Calculated properties

We ran HISS on a-HfO2/a-InGa3Zn2O8 interface with a nearby oxygen vacancy (2.0 Å into the amorphous HfO2 from interface 1) (remark: one site in one model; shallow levels aren't counted; includes a wider rearrangement of the stack; a lower structure may be missing) and found that its stable charge state q for any E_F in the a-InGa3Zn2O8 gap is 2 e.